Crystal	Space group	System	Theory	Result	observed
TiVO4	Pmn21	-	PET-OMat-S (machine-learned potential)	ΔE relative to I-4m2 -4.59 meV atom⁻¹	-
cubic Li2S	-	biaxially strained by +2% in the (001) plane	PBEsol	lowest ω_opt(Γ) (< 0 if imaginary) 314.6 1/cm; one-third of the trace of the high-frequency dielectric tensor 3.943; n_avg (long-wavelength limit, mean over directions) 1.986; birefringence Δn (ne − no) -0.006	-
zinc-blende BP	-	+2.25% biaxial strain parallel to (001), zero out-of-plane strain	HSE06	calculated bandgap 1.75 eV	unstrained BP (adamantine, F-43m): band gap 2.0 eV (300 K)
alpha-Ga2O3	R-3c, #167	-	LDA	direction-averaged hole mass mh (harmonic mean) 1.358 m_0	-
monoclinic TiTa2W2Cr	C2/m, #12	-	PBEsol	average DOS within approximately ±0.2 eV of the Fermi level 0.444 states/eV per atom; isotropic shear modulus μ (Hill approximation) 98.16 GPa; modulus of elasticity (Hill average) 259.0 GPa	-
orthorhombic HfSnO4	Pmma, #51	-	PBEsol	average volume per atom 20.3 Å³ per atom	-
monoclinic ordered PtSi0.25Ge0.75	Pm, #6	biaxially strained by +1% in the (100) plane	r²SCAN	a 5.694 Å; length of lattice vector b 3.708 Å; cell length c 6.162 Å; ρ_calc 13.10 g/cc; avg. NN distance rNN 2.462 Å; minimum first-shell distance around Pt 2.391 Å	-
monoclinic ordered Hf0.6Zr0.4N	C2/m, #12	biaxially strained by +1.5% in the (001) plane	SevenNet-l3i5 (machine-learned potential)	average volume per atom 12.1 Å³ per atom	-